Computed values

DFT-r2SCAN gives CuMn5Se8 [F-43m] a density of states at the Fermi level of 0.38 per eV per atom.